Task: estimate the r2SCAN on HSE06 geometries result for Sc on Hf's site in HfSiO4 in I41/amd (charge 0, spin 1/2, about C1 symmetry, nucleus: Si with 4 O at 1.59 to 1.67 Å, 1.67 Å from the atom with the most spin) (remark: a lower, rearranged state exists).
Answer: net spin within the atom's Voronoi cell -0.012 electrons

Q: What does harmonic transition-state theory on RPBE//rev-vdW-DF2 give for BOC(CF₃)(CHC(CF₃)(O))* → hfac* + B* on the Rh(100) surface (hfac: hexafluoroacetylacetonate)?
A: The log10 of the forward rate coefficient in s⁻¹ at 200 °C is 2.9, the log10 of the forward rate coefficient in s⁻¹ at 300 °C is 4.7, the log10 of the forward rate coefficient in s⁻¹ at 400 °C is 5.9 and the log10 of the site-normalized backward rate constant in s⁻¹ at unit coverages, 300 °C is 5.0.

Task: estimate the harmonic transition-state theory on rev-vdW-DF2 result for the elementary step CH₃CH₂CH* + * → CH₃CH₂C* + H* on Mo₅Si₃(110) with Si termination (remark: this method missed its lab check on barriers).
Answer: log10 of the forward rate coefficient in s⁻¹ at 200 °C 8.6, log10 of the forward rate coefficient in s⁻¹ at 300 °C 9.3, log10 of the forward rate coefficient in s⁻¹ at 400 °C 9.9 and log10 of the site-normalized backward rate constant in s⁻¹ at unit coverages, 300 °C 5.0

Q: What does r2SCAN+rVV10 give for Ge_1 on monolayer WSe₂ (remark: this method missed its lab check on barriers)?
A: The lowest-barrier direction's hop activation energy is 0.376 eV.